Simulation summary

When methoxytrimethylsilane adsorbed on bare W(110) surface (1.13 nm² cell) is calculated with r2SCAN+rVV10, the molecular adsorption energy, E(surface + molecule) − E(surface) − E(molecule) is -1.06 eV.

We ran PBEsol + Boltzmann transport on I4/mmm Pt2Si(112) with one adsorbed F atom per cell (137 Å² surface cell) (remark: the same calculation in r2SCAN missed its lab check on pure metals) and found that its diffusivity of surface scattering, 1 - p (0 if perfectly specular) is 0.774, its surface-scattering contribution to the resistivity–thickness product per surface, thick-film limit, averaged over current directions is 23.36 μΩ cm nm, its Δρ·d per surface, thick-film limit, I ∥ [11-1] is 20.11 μΩ cm nm, its Δρ·d per surface, thick-film limit, I ∥ [1-10] is 26.58 μΩ cm nm, its defect cross-section for diffuse scattering is -0.8 Å² and its increase in ρt over the clean surface, normalized to 1 defect per nm² is -0.25 μΩ cm nm.

When the reaction Zr(NMe2)4 → C8H23N4Zr* + H* (by C-H scission; Zr(NMe2)4 = tetrakis(dimethylamido)zirconium) at a full inhibitor layer of acetic acid (bound by AcOH → C2H3O2* + ½ H2; 6.7 per nm²) on bare Cu(111) (1.48 nm² cell) is calculated with r2SCAN+rVV10 (remark: not checked against measurements; an unconfirmed saddle; the inhibitors move aside, over an unknown barrier), the ETS relative to the separated reactants is 0.44 eV, the Ea from the adsorbed state is 1.04 eV and the TS energy on the inhibited surface relative to that on the uninhibited surface, each at its best site is 1.65 eV.

We ran ωB97M-V//ωB97X-D3(BJ) on the fragmentation of gaseous HfF(OH)2⁺ to Hf(OH)2⁺ and a neutral F atom (remark: not checked against measurements) and found that its energy of dissociation at 0 K is 6.36 eV.